DFT results

When HfMo₅ (space group P4/mmm, tetragonal) is calculated with HSE06 hybrid DFT, the formation energy from the elements is -0.03 eV per atom.
When YZn₂Al₂ (space group I4/mmm, tetragonal) is calculated with PET-OMat-S (machine-learned potential), the formation energy from the elements is -0.41 eV per atom.